Computed values

crystal; symmetry; functional; energy of formation [eV per atom]
cubic CuCr4AlS8; F-43m, no. 216; SevenNet-l3i5 (machine-learned potential); -0.8